formula & symmetry & system & functional & remark & result & observed \\
\hline
wurtzite AlP & P63mc & - & GW (G₀W₀@PBE) & - & computed band-gap energy 2.78 eV & AlP (zincblende, F-43m): band gap = 2.45 eV (298 K, indirect) \\
Br1 Cl1 Pd1 & #13 & superlattice period 2 + 2 & rev-vdW-DF2 & - & computed band-gap energy 0.42 eV & - \\
As2 Mg3 P2 Sb2 & #35 & superlattice period 1 + 1 & DFT (r2SCAN) & - & theoretical density 3.647 g/cm^3; ⟨d$_{NN}$⟩ 2.651 Å; lattice parameter along the a axis 8.701 Å; b 8.851 Å; lattice parameter c 6.246 Å; average distance from P to its 5 nearest neighbors 2.646 Å & - \\
S1 Se1 Ti1 & #164 & superlattice period 2 + 2 & rev-vdW-DF2 & - & mean atomic volume 20.2 Å³/atom & - \\
Ca1 H4 Sr1 & #129 & superlattice period 2 + 2 & DFT-PBE & - & computed band-gap energy 0.45 eV & - \\
Ba1 O6 Sr1 Ti2 & #99 & superlattice period 1 + 1 & DFT-PBE & - & computed band-gap energy 1.84 eV & Ba0.5Sr0.5TiO3 (alloy, Pm-3m): optical gap = 3.05 eV (film, spin-coated at 5500 rpm on Si, annealed at 850 C, Tauc plot from reflectance) \\
Li2F & P-3m1 & - & SCAN & doubtful: it includes the strain energy of another functional's geometry & formation enthalpy -2.03 eV atom⁻¹ & - \\
FeCoNi & Pmc21 & 2 + 2 superlattice & EAM (force field) & - & mean atomic volume 11.2 Å³/atom & - \\